Calculated properties

At the rev-vdW-DF2 level, a 2-atom nickel cluster adsorbed on the α-cristobalite SiO2(101) surface bearing 2.4 trimethylsiloxy and 2.4 OH groups per nm² (best structure from the search, no reaction with the substrate) (remark: the same calculation in r2SCAN+rVV10 missed its lab check; an atom lies within the surface; rests on an intact structure that is metastable against reacting with the surface; the program warned about an electronic state) shows a cluster binding energy per atom with respect to atoms in vacuum (> 0 if bound) of 1.94 eV.
At the r2SCAN meta-GGA level, substitutional Re on the In site in c-In2O3 (at the In site with 6 O neighbors (average distance 2.19 Å), spin moment 1 μB in the +3 charge state and 2 μB in the +2 charge state) (remark: such energies were too low in their lab check) shows a vertical excitation energy from the defect level to the CBM, initial charge state +2 of 1.56 eV.
At the LAK on r2SCAN geometries level, an In atom (neighbours O at 2.03, 2.06, 2.16, 2.22 and 2.25 Å; nearest metal Ga at 3.04 Å; 7.1 Å from the defect) at an O vacancy holding one H (charge 0; as H on metal; the missing O was bonded to 2 In and 2 Ga; nearest metals Ga at 1.7 Å, Ga at 2.3 Å, In at 2.4 Å, In at 2.6 Å and Ga at 3.6 Å) in amorphous In-Ga oxide (In:Ga = 1:2) (remark: a learned potential made the glass; it may ionize in a larger cell; this form is never the stable one in HSE06) shows a Ns↑ − Ns↓ in the atom's PAW sphere of 0.004 electrons, a p component of the local spin magnetization in the PAW sphere of 0.002 electrons and a nd↑ − nd↓ in the atom's PAW sphere of 0.002 electrons.
According to r2SCAN+rVV10//rev-vdW-DF2, CN adsorbed on Al-terminated D023-ZrAl3(110) (remark: the same calculation in rev-vdW-DF2 missed its lab check) has a reaction energy to form it from the gases CH4, NH3 and H2 of 2.24 eV.
According to RPBE//rev-vdW-DF2, SiHBr2/Mo5Si3(110) (Si-terminated) (remark: the same calculation in rev-vdW-DF2 missed its lab check) has a reaction energy to form it from the gases HBr, SiH4 and H2 of -2.24 eV.
According to DD-r2SCAN, substitutional Hf on the Al site paired with substitutional Hf on the Al site in sapphire (Al2O3) (lowest-energy structure taken separately for each charge) (remark: the spin is unsure; its two charges lie on unlike sites or axes; not checked against measurements) has a (1+/0) donor level above the valence band of 7.26 eV, a linear pressure coefficient of ε(+1/0) − E_VBM of 13 meV/GPa and a rate of change with pressure of EC − ET for the (+1/0) level of 37 meV/GPa.
According to DD-RSH-CAM, Zn on In's site in InAl3As4 (P-43m) (an ordered alloy) (remark: this method missed its lab check) has a highest stable defect charge state of 0.00 e and a lowest value of q among the stable charge states of -1 e.
According to DD-r2SCAN, substitutional N on the O site paired with substitutional N on the O site in rutile GeO2 (#136) (lowest-energy structure taken separately for each charge) (remark: the supercell may bias an open shell's anisotropy; not checked against measurements) has a lowest principal elastic dipole moment at charge 0 (positive sign: defect expands the lattice) of 5.3 eV, an intermediate eigenvalue of the elastic dipole tensor in charge state 0 (positive for lattice expansion) of 8.7 eV and a highest principal component of the elastic dipole tensor, P_max (charge state 0, positive for expansion of the host) of 9.3 eV.
According to r2SCAN meta-GGA, interstitial C near the interface of nitrided SiO2 on 4H-SiC(11-20) (0.9 Å into the 4H-SiC from interface 2, bonded to 1 O at charge +2, bonded to 1 N + 3 Si at charge -2, Fermi level at the VBM of 4H-SiC, against graphite) (remark: one site in one model; not converged with the cell's size; its depth differs with its charge; not checked against measurements) has a formation energy of the defect with charge q = +2 of 4.48 eV.
At the HSE06 hybrid DFT level, H interstitial near the interface between Al2O3 and As-terminated GaAs(001) (7.3 Å into the GaAs from interface 2, the lower As-terminated (001) face of GaAs against Al2O3, bonded to 1 As + 1 Ga at charge +1, bonded to 1 Ga at charge -1) (remark: one site in one model; a metastable level; its depth differs with its charge; this method missed its lab check; includes rebonding) shows an offset ΔQ of the potential energy minima in the configuration coordinate diagram, 0/-1 of 10.5 amu^½ Å.
According to PBEsol on HSE06 geometries, substitutional Ga on the Al site paired with substitutional Mg on the Al site in wurtzite AlN (#186) (charge 0, spin 1/2, about Cs symmetry, nucleus: N with 3 Al at 1.88 to 1.89 Å and 1 Ga at 1.95 Å, 2.99 Å from the atom with the most spin) has an isotropic ¹⁴N hfcc of 1.78 MHz, a ¹⁴N anisotropic hyperfine constant b (A∥ = a + 2b) of 3.44 MHz, a quadrupolar coupling constant CQ for nitrogen-14 of 1.43 MHz and a Voronoi spin population of the atom of 0.067 electrons.
At the harmonic transition-state theory on r2SCAN+rVV10//rev-vdW-DF2 level, the reaction Ru(EtCp)2* → Ru(cyclo[C(CHCH3)CHCHCHCH])(EtCp)* + H* on Ru(0001) precovered with 7.5 CO per nm² (periodic surface cell of 1.59 square nanometres) (remark: the same calculation in rev-vdW-DF2 missed its lab check on clean surfaces' barriers; any barrier to entering the layer is left out; may be too fast, as any rise to the separated fragments isn't counted) shows a log10(sr) at 300 °C, with sr the reactive sticking coefficient without blocking by the layer of 0.0.
According to transition-state theory on HSE06-D3(BJ)//r2SCAN+rVV10, the reaction MeOH → OMe* + H* (dissociative adsorption) on unpassivated InP(110) surface (1.47 nm² simulation cell) (remark: r2SCAN+rVV10 missed its lab check on barriers) has a log10 r (r in s⁻¹ per free site), from the gas phase at 1 Torr and 200 °C of -3.2, a log10 r (r in s⁻¹ per free site), from the gas phase at 1 Torr and 300 °C of -2.3, a log10 r (r in s⁻¹ per free site), from the gas phase at 1 Torr and 400 °C of -1.6, a log10 k_ads→TS (k in s⁻¹) at 100 °C of -6.1, a log10 k_ads→TS (k in s⁻¹) at 200 °C of -2.1 and a log10 k_ads→TS (k in s⁻¹) at 300 °C of 0.5.
At the r2SCAN+rVV10 on r2SCAN geometries level, one impact of a neutral 50 eV Ar atom on adsorbate-free TiN(100) (0° incidence, aimed 0.1 Å from the midpoint of the widest opening between the uppermost atoms, line of flight 1.40 Å from a top-layer N atom and 1.58 Å from a second top-layer N atom, T_slab = 0 K, at the force maximum on the projectile) (remark: not checked against measurements; one trajectory, not a mean) shows an E_pot relative to the resting slab plus the isolated projectile of 20.61 eV.
At the HSE06+rVV10 on r2SCAN+rVV10 geometries level, one Pb atom on free-standing monolayer 1H-WS2 with two neighbouring S vacancies in the upper face (remark: not checked against measurements; assumes that the spin changes freely) shows a through-sheet diffusion barrier from above, starting at the landing site of 7.04 eV and a ΔE‡ for upward passage through the sheet, relative to the landing site on the lower face of 5.14 eV.
According to r2SCAN ΔSCF on r2SCAN+rVV10 geometries, a Co atom (in C5H5Co; bonded to 5 C, and to 3 Cu of the surface) of the adsorbed product of the step Co(C5H5)(CO)* → Co(C5H5)* + CO* (earlier: CoCp(CO)2 dissociates at its bond to CO) on Cu(111) (clean surface) (adsorbed at an areal density of 1.14/nm²) (remark: not checked against measurements; may be in another magnetic state; the product may have lower forms; less sure for a transition metal in a compound) has a core-level Co 2p3/2 binding-energy shift (relative to Co bonded to 7 C in gaseous CoCp(CO)2, after adding the adsorbate-free surface's work function) of -3.89 eV, an initial-state part of the Co 2p3/2 shift (relative to Co bonded to 7 C in gaseous CoCp(CO)2, after adding the adsorbate-free surface's work function) of -0.40 eV and a final-state (screening) part of the Co 2p3/2 shift (relative to Co bonded to 7 C in gaseous CoCp(CO)2, after adding the adsorbate-free surface's work function) of -3.49 eV.
At the HSE06-D3(BJ)//r2SCAN+rVV10 level, the etch step Br2(g) → Br (on a further Si) + Br (on the site's own Si), with the surface's Si-Si parted, and Si-H formed (the first reaction of Br2 near the Si-H end group's bond of (*Si)(*SiH)2SiH) on H-terminated Si(110) (one H per surface Si atom) (lateral cell size: 1.25 nm²) (remark: its k-points omit Γ, so the gap may be too wide) shows a calculated HOMO–LUMO gap of the thin slab before the step, including surface states of 2.51 eV, a vacuum-referenced highest occupied eigenvalue of the slab prior to the step of -5.54 eV, a lowest unoccupied orbital energy of the initial slab on the absolute vacuum scale of -3.03 eV, a calculated Eg of the thin slab at the TS, surface states included of 1.85 eV and a calculated HOMO–LUMO gap of the thin slab with the reaction products adsorbed, including surface states of 1.63 eV.
According to r2SCAN meta-GGA, the O atom (of those within 4 Å) whose 1s level changes most at an O vacancy (charge +2) in amorphous In-Ga-Zn oxide (In:Ga:Zn = 3:2:1) (remark: such values missed their lab check; a learned potential made the glass; some sites aren't minima in HSE06; some sites include a lasting rearrangement of the glass) has an average of abs(C_Q) for oxygen-17 over the 3 sites where it is bound to 3 In of 4.81 MHz, a mean magnitude of the ¹⁷O quadrupolar coupling constant C_Q over the 4 sites coordinated by 3 In and 1 Ga of 2.74 MHz, an average of abs(C_Q) for oxygen-17 over the 3 sites where it is bound to 4 In of 3.20 MHz, a mean magnitude of the ¹⁷O quadrupolar coupling constant C_Q over the 3 sites coordinated by 1 In and 2 Ga of 6.11 MHz, a mean ¹⁷O abs(C_Q), 5 sites bonded to 1 In, 1 Ga and 1 Zn of 4.68 MHz and a mean ¹⁷O abs(C_Q), 3 sites bonded to 1 In, 1 Ga and 2 Zn of 3.35 MHz.
At the r2SCAN meta-GGA level, a N interstitial defect in Ga7AlAs8 (#216) (chemically ordered alloy) (remark: a lower state may be missing) shows an unpaired-spin count for q = +1 of 0.0, an unpaired-spin count for q = 0 of 1 and an unpaired-spin count for q = -1 of 0.0.
According to HISS, substitutional Mg on the Hf site paired with substitutional Ti on the Hf site in monoclinic HfO2 (total magnetic moment 0 μB for q = 0 and 1 μB for q = -1, metastable configuration at q = -1) (remark: one charge is never the lowest (negative U); the host also self-traps holes; such barriers missed their lab check, and real ones can be far lower) has a height of the crossing point above the initial-state minimum in the configuration coordinate diagram, hole capture at q = -1 of 1.76 eV and a Marcus barrier for valence-band hole capture by the -1 charge state of 1.41 eV.
According to r2SCAN+rVV10 with HSE06 band edges, W on Al's site in Al4Sb3As (P-43m) (an ordered alloy) (remark: spin-orbit coupling matters here, and is left out; less sure for a partly filled d or f shell) has a (1+/0) donor level above the valence band of 0.80 eV and a (1+/0) donor level below the conduction band of 0.63 eV.
At the r2SCAN on HSE06 geometries level, substitutional Y on the La site paired with substitutional Y on the La site in hexagonal La2O3 (charge +1, spin 1/2, about Cs symmetry, nucleus: La with 7 O at 2.37 to 2.71 Å, 4.34 Å from the atom with the most spin) shows a Voronoi spin population of the atom of 0.002 electrons.
According to HSE06 on r2SCAN geometries, a Ga atom (bonded to 5 O; 2.30 Å from the defect) at interstitial H (charge +1; as a hydroxyl; nearest metals Zn at 2.3 Å, Ga at 2.3 Å, Zn at 2.8 Å, Ga at 2.9 Å and Ga at 3.0 Å) in amorphous phase of In-Ga-Zn-O with 1:3:2 cation stoichiometry (remark: such values missed their lab check; a learned potential made the glass; includes a lasting rearrangement of the glass) has a ⁷¹Ga quadrupole coupling constant (C_Q) of -24.1 MHz.
According to r2SCAN+rVV10, a Si atom (bonded to C and 3 Cl) of intact adsorbed SiMeCl3 on Ir(111) with a quarter monolayer of O adsorbed at fcc hollows in a (2×2) pattern (adsorbed at an areal density of 0.98/nm²) (remark: at best metastable, as a reacted form is lower) has a bonded Si–C distance of 1.83 angstrom, a distance from Si to its nearest bonded Cl neighbour of 2.03 angstrom, a maximum bond distance r_max(Si–Cl) of 2.10 angstrom and a vertical distance above the highest heavy atom of the adsorbate-free surface of 2.8 angstrom.